Simulation summary

low-density a-InGaZnO4 (ρ = 4.75 g/cm³), O atom (bonded to 1 In, 1 Ga and 1 Zn at 1.81 to 2.13 Å), non-defective cell, melt-quench realization 1
functional: HSE06 on r²SCAN geometries
remark: such values missed their lab check; a learned potential made the glass
¹⁷O quadrupole coupling constant (C_Q): 5.72 MHz

amorphous 1:2:1 indium-gallium-zinc oxide, O atom (bonded to 1 Ga and 2 Zn; 3.37 Å from the defect) at an O vacancy (charge 0; the missing O was bonded to 1 In and 2 Ga; nearest metals Ga at 1.4 Å, In at 1.7 Å, Ga at 2.9 Å, Zn at 3.3 Å and Ga at 3.4 Å)
functional: HSE06 on r²SCAN geometries
remark: such values missed their lab check; a learned potential made the glass
¹⁷O quadrupole coupling constant (C_Q): 4.62 MHz